Computed values

Task: estimate the PBEsol on HSE06 geometries result for a silicon–tin defect pair (Si_i–Sn_Si) in diamond cubic elemental silicon (charge +1, spin 1/2, about Cs symmetry, nucleus: Si with 6 Si at 2.43 to 2.77 Å and 1 Sn at 2.68 Å, part of the defect and with the most spin) (remark: this charge is never the stable one; the isotropic part lacks core polarization).
Answer: Si-29 contact hyperfine constant -48.2 MHz and anisotropic ²⁹Si hyperfine constant b (A∥ = a + 2b) -18.4 MHz

Task: estimate the r2SCAN on HSE06 geometries result for an oxygen–nitrogen defect pair (O_i–N_i) in 4H-carborundum (4H polytype, charge 0, spin 1/2, about Cs symmetry, nucleus: Si with 4 C at 1.84 to 1.89 Å, 2.67 Å from the atom with the most spin, mean of 2 alike) (remark: this charge is never the stable one; the isotropic part lacks core polarization).
Answer: Si-29 contact hyperfine constant -96.0 MHz and anisotropic ²⁹Si hyperfine constant b (A∥ = a + 2b) -15.2 MHz

Task: estimate the r2SCAN on HSE06 geometries result for arsenic substituting for silicon in beta-trisilicon tetranitride (P63/m, no. 176) (charge 0, spin 1/2, about Cs symmetry, nucleus: Si with 4 N at 1.72 to 1.74 Å, 5.87 Å from the atom with the most spin, mean of 2 alike) (remark: this charge is never the stable one; the isotropic part lacks core polarization).
Answer: Si-29 contact hyperfine constant -11.7 MHz and anisotropic ²⁹Si hyperfine constant b (A∥ = a + 2b) -0.71 MHz

Q: What does DD-PBE0 on HSE06 geometries give for C on Si's site next to interstitial O in α-quartz SiO2 (P3221) (charge +1, spin 1/2, about C1 symmetry, nucleus: Si with 4 O at 1.60 to 1.61 Å, 3.51 Å from the atom with the most spin) (remark: the isotropic part lacks core polarization)?
A: The Si-29 contact hyperfine constant is 0.27 MHz and the anisotropic ²⁹Si hyperfine constant b (A∥ = a + 2b) is -0.34 MHz.